Q: What does HSE06 give for Ga on Ca's site in CaGa2Se4 (I422) (remark: further charges may be stable)?
A: The transition level above valence band (+1/-1) is 0.98 eV and the transition level below conduction band (+1/-1) is 1.65 eV.

Task: estimate the r2SCAN+rVV10 with HSE06 band edges result for $\mathrm{C_{Sb}}$ in ordered Ga$_{0.8}$Al$_{0.2}$Sb (R3m, no. 160) (3a site at (0, 0, 0.85)).
Answer: transition level above valence band (0/-1) 0.02 eV and transition level below conduction band (0/-1) 0.94 eV

Task: estimate the r2SCAN with HSE06 band edges result for $\mathrm{Co_{Ti}}$ in Ag$_{2}$Ti$_{4}$O$_{9}$ (C2/m, no. 12) (4i site at (0.3, 0, 0.61), in equilibrium with the host's decomposition products).
Answer: formation energy with Fermi level in mid gap 0.07 eV

Task: estimate the r2SCAN+rVV10 result for Sr$_{3}$Si$_{2}$As$_{4}$ (11$\bar{1}$) (C2/c, no. 15) (top layer SrAs, then Sr).
Answer: tensile surface stress averaged over directions 0.2 N/m

Q: What does r2SCAN+rVV10 with HSE06 band edges give for $\mathrm{v_{As}}$ in ordered AlSb$_{0.75}$As$_{0.25}$ (P$\bar{4}$3m, no. 215) (remark: further charges may be stable)?
A: The zero phonon line (hole capture at charge 0) is 0.76 eV, the relaxation energy (hole capture at charge 0) is 0.38 eV, the mean phonon energy (hole capture at charge 0) is 17 meV, the lower bound on the Huang Rhys factor (hole capture at charge 0) is 21.8, the classical barrier to nonradiative capture (hole capture at charge 0) is 0.09 eV and the emission peak if radiative (hole capture at charge 0) is 0.37 eV.

Task: estimate the r2SCAN+rVV10 with HSE06 band edges result for $\mathrm{Br_{Se}}$ in YScSe$_{3}$ (C2/m, no. 12) (4i site, fractional coordinates 0.25, 0, 0.74, growth regime where this defect forms most readily).
Answer: formation energy with Fermi level at valence band top (charge +1) -1.07 eV and formation energy with Fermi level at valence band top (charge 0) 0.35 eV

Task: estimate the r2SCAN result for ordered Mg$_{0.2}$Zn$_{0.8}$Se (10$\bar{1}$0) (P3m1, no. 156) (top layer Zn$_{5}$Se$_{5}$, then Mg$_{2}$Zn$_{3}$Se$_{5}$, from the bulk band edges).
Answer: electron affinity 4.17 eV

Task: estimate the r2SCAN+rVV10 result for IrSbS$_{4}$ (C2/m, no. 12).
Answer: layer ionisation energy 6.23 eV, layer electron affinity 4.66 eV, layer thickness between outermost nuclei 2.79 Å, layer strain when freed -0.3 %, layer spacing in the crystal 5.60 Å and shortest contact between layers 3.47 Å

Q: What does DD-RSH-CAM give for $\mathrm{H_{i}}$ in SbO$_{2}$F (Cc, no. 9) (remark: further charges may be stable)?
A: The transition level above valence band (+1/0) is 4.89 eV and the transition level below conduction band (+1/0) is 0.05 eV.

Task: estimate the r2SCAN+U result for Ca$_{5}$MnO$_{6}$ (101) (C2/m, no. 12) (top layer Ca$_{5}$MnO$_{6}$, then Ca$_{5}$MnO$_{6}$, from the bulk band edges).
Answer: ionization potential 3.63 eV

Task: estimate the DD-RSH-CAM result for $\mathrm{F_{Te}}$ in tin telluride (Pnma, no. 62).
Answer: transition level above valence band (+1/0) 0.35 eV and transition level below conduction band (+1/0) 0.00 eV

Task: estimate the r2SCAN+U result for monoclinic cobalt metavanadate (010) (top layer a half layer of CoV$_{2}$O$_{6}$, then CoV$_{2}$O$_{6}$).
Answer: filled surface states above valence top 0.21 eV and tensile surface stress averaged over directions 0.3 N/m